First-principles data

[HSE06] Pt₄Ni₃Pd₃Cu₂ (I4/mmm, No. 139) (remark: doubtful): energy of mixing from Pt2Pd3Cu and Pt2Ni3Cu in the P4/mmm structure = -33.99 meV/atom